DFT results

formula  space group  system  functional  work function [eV]
MgZr4Cu  P4/mmm  (101) surface, 12.1 Å film  HSE  3.18
Hf2SiAsTe2  -  two-dimensional structure  HSE  4.29